Calculated properties

hafnium trisulfide (001)/aluminum niobate (001) interface
functional: r2SCAN+rVV10 with HSE06 band edges
valence offset (film less substrate): 1.64 eV
conduction offset (film less substrate): -1.53 eV

lanthanum yttrium oxide (001)/DyNiSb (110) interface
functional: r2SCAN+rVV10 with HSE06 band edges
remark: 4f levels left out
valence offset (film less substrate): -2.83 eV
conduction offset (film less substrate): 3.09 eV

C2221 Y3TaO7(010) on Pbca HfO2(010)
functional: r2SCAN+rVV10 with HSE06 band edges
valence offset (film less substrate): 2.03 eV
conduction offset (film less substrate): 1.09 eV

ScNiSb (100)/barium indate (100) interface
functional: r2SCAN+rVV10 with HSE06 band edges
valence offset (film less substrate): 1.47 eV
conduction offset (film less substrate): -0.352 eV

ScNiBi (100)/magnesium antimonide (10-11) interface
functional: r2SCAN+rVV10 with HSE06 band edges
valence offset (film less substrate): 0.745 eV
conduction offset (film less substrate): 0.432 eV

Fd-3m C(100) on P41212 SiO2(001)
functional: r2SCAN+rVV10 with HSE06 band edges
valence offset (film less substrate): 3.00 eV
conduction offset (film less substrate): 0.745 eV

KPrTe2 (0001)/hafnium disulfide (0001) interface
functional: r2SCAN+rVV10 with HSE06 band edges
remark: 4f levels left out
valence offset (film less substrate): 1.62 eV
conduction offset (film less substrate): 1.38 eV

Pnma BaCeO3(010) on I-42m Cu2ZnSiTe4(001)
functional: r2SCAN+rVV10 with HSE06 band edges
valence offset (film less substrate): -1.64 eV
conduction offset (film less substrate): 1.38 eV